Crystal; Space group; Case; Functional; Remark; Result
BHOC(CF3)(CHC(CF3)(O))(a) → BOC(CF3)(CHC(CF3)(O))(a) + H(a) on rhodium(211); -; -; harmonic transition-state theory on optB88-vdW//rev-vdW-DF2; the same calculation in rev-vdW-DF2 missed its lab check on barriers; "log10 of the forward rate constant in s⁻¹ (200 °C) 12.0; log10 of the forward rate constant in s⁻¹ (300 °C) 12.2; log10 of the forward rate constant in s⁻¹ (400 °C) 12.3; log10 of the backward rate constant in s⁻¹ (300 °C, per site at unit coverages) 5.9"
gas-phase reaction HfF3(OH) → HfF3 + OH; -; -; a collision-limit estimate on ωB97M-V//PBE0-D3(BJ); not checked against measurements; "log10 of an upper bound on the high-pressure rate constant in s⁻¹ (200 °C) -43.9; log10 of an upper bound on the high-pressure rate constant in s⁻¹ (300 °C) -33.3; log10 of an upper bound on the high-pressure rate constant in s⁻¹ (400 °C) -25.9"
am-Ga2O3; -; "O atom (bonded to 2 Ga; 2.76 Å from the defect) at an O vacancy holding two H (charge 0; as two H on metals; the missing O was bonded to 4 Ga; nearest metals Ga at 1.8 Å, Ga at 2.1 Å, Ga at 2.2 Å, Ga at 2.3 Å and Ga at 3.2 Å)"; HSE06 on r2SCAN geometries; "such values missed their lab check; a learned potential made the glass"; quadrupole coupling C_Q of ¹⁷O -6.13 MHz
free pair of neutral lanthanum and thallium atoms; -; lowest electronic state found, relative to the separate atoms; scalar-relativistic LDA; "not checked against measurements; lacks spin-orbit coupling, which matters here"; "interaction energy (1.2 Å apart) 151.7 eV; interaction energy (1.3 Å apart) 101.2 eV; interaction energy (1.4 Å apart) 68.54 eV; interaction energy (1.5 Å apart) 46.87 eV; interaction energy (1.6 Å apart) 32.08 eV; interaction energy (1.8 Å apart) 14.49 eV"
amorphous In-Ga-Zn oxide (In:Ga:Zn = 4:2:3); -; "O atom (neighbours Zn at 2.02 Å (which has 4 O), Zn at 2.05 Å (4 O), Zn at 2.11 Å (4 O), In at 2.13 Å (5 O); 2.62 Å from the defect) at an O vacancy (charge 0; the missing O was bonded to 2 In, 1 Ga and 1 Zn; nearest metals In at 1.7 Å, Zn at 1.9 Å, In at 2.5 Å, Ga at 2.6 Å and Zn at 3.5 Å), 1 eV broadening, energy scale calibrated to ZnO's measured peak"; r2SCAN with half a core hole; "not checked against measurements; a learned potential made the glass; it may ionize in a larger cell"; "peak cross-section of the O K-edge absorption (1st of 2 peaks) 1.17 Mb; peak cross-section of the O K-edge absorption (2nd of 2 peaks) 0.89 Mb"
an interstitial O2 molecule in amorphous In-Ga-Zn oxide (In:Ga:Zn = 1:3:2); -; -; HSE06 (relaxed in HSE06); "a learned potential made the glass; not checked against measurements, and a related check on crystals missed"; "standard deviation over sites beside voids of the transition level (0/-2) 0.26 eV; standard deviation over sites beside voids of the transition level (0/-1) 0.36 eV; standard deviation over sites beside voids of the transition level (-1/-2) 0.29 eV"
Si2V; P6222, No. 180; isolated [2-1-10] nanowire with a diameter of 0.65 nm, made, 12 atoms per repeat, as V4Si8; PBEsol on rescaled r2SCAN geometries; "this method missed its lab check on elements' work functions; partly reconstructed from the ideal cut"; work function 4.62 eV
B2CoW2; Immm, No. 71; r2SCAN structure, axes a < b < c; PBEsol + Boltzmann transport with a constant mean free path; not checked against measurements; "transverse orbital magnetoresistance Δρ/ρ (averaged over three axes, with field times mean free path at 100 T nm) 1.2 %; transverse orbital magnetoresistance Δρ/ρ (averaged over three axes, with field times mean free path at 1000 T nm) 34 %; longitudinal orbital magnetoresistance Δρ/ρ (averaged over three axes, with field times mean free path at 100 T nm) 0.44 %; longitudinal orbital magnetoresistance Δρ/ρ (averaged over three axes, with field times mean free path at 1000 T nm) 13 %"
Si-I; -; chlorine-selenium pair (Cl_{i}–Se_{Si}), charge +1, Cs symmetry, local vibrational mode: the only one, mainly a stretch of Si-Cl; HSE06 at r2SCAN's lattice; -; harmonic wavenumber (64-site cell, one k-point) 566 cm-1
D022 TaPd3; I4/mmm; -; r2SCAN + spin-orbit coupling; not checked against measurements; "product ρλ of resistivity and mean free path (constant mean free path, along a) 14.0 ×10⁻¹⁶ Ω m²; product ρλ of resistivity and mean free path (constant mean free path, along c) 18.8 ×10⁻¹⁶ Ω m²; product ρλ of resistivity and mean free path (constant mean free path, averaged over directions) 15.3 ×10⁻¹⁶ Ω m²"
2H-Se2W; -; manganese interstitial (Mn_{i}), in the growth that favours it most, with chemical potentials relative to the elements of -1.07 eV for Mn; r2SCAN+rVV10 with HSE06 band edges; "a lower state may be missing; the defect may not keep this charge in a larger cell; not checked against measurements"; formation energy with Fermi level at valence band top (charge -2) 6.84 eV
the reaction CH3OH* → CH2OH* + H* on W(110); -; -; optB88-vdW//rev-vdW-DF2; not checked against measurements; reaction energy (each species adsorbed separately) -0.48 eV